According to LAK + Boltzmann transport with a constant mean free path, PbHgCa [P63/mmc] (r2SCAN-optimized geometry) (remark: the same calculation in r2SCAN missed its lab check) has an ordinary weak-field Hall coefficient at 295 K (negative if electron-like) (field along a) of -2.42 ×10⁻¹⁰ m³/C, an ordinary weak-field Hall coefficient at 295 K (negative if electron-like) (field along c) of -8.51 ×10⁻¹⁰ m³/C and an ordinary weak-field Hall coefficient at 295 K (negative if electron-like) (averaged over directions) of -4.45 ×10⁻¹⁰ m³/C.